First-principles data

amorphous SiO2 with 4.1 OH/nm², reaction O-[C4H12NSi]* + HfCp(OMe)3 → O-Hf(C5H5)(OMe)2* + [C4H12NSi]OMe (HfCp(OMe)3 = (cyclopentadienyl)trimethoxohafnium) at a full inhibitor layer of bis(dimethylamino)dimethylsilane (bound by SiMe2(NMe2)2 + H* → SiC4H12N* + C2H7N; 2.1 per nm²), at a gas pressure of 10 Pa, in a 1.45 nm² simulation cell; transition-state theory on HSE06-D3(BJ)//r2SCAN+rVV10 (remark: not checked against measurements; an unconfirmed saddle; one patch of a glass that a learned potential made; the slab has a lower form; with estimated vibrations); log10(k/s⁻¹) from the adsorbed state at 250 °C: -8.8